Within r2SCAN+rVV10, cubic ZnSe(110) on a HfO₂(110) [Pca2₁] substrate is found to have a work of separation of 0.853 J/m², a shortest distance across of 1.90 Å and an interface dipole of 1.33 eV.

CdI₂/HfNCl bilayer was studied in HSE06 with r2SCAN's spin-orbit shift, where its theoretical lower sheet's gap equals 3.37 eV and its theoretical upper sheet's gap equals 3.12 eV.

Sc on amorphous ZrO2 was studied in r2SCAN with HSE06 band edges (remark: a learned potential made the glass; doubtful), where its hole barrier equals 4.27 eV.

Within r2SCAN+rVV10, bilayer AgIO₃ (remark: this method failed a lab check: normal stiffness) is found to have a normal stiffness of 134 GPa/nm.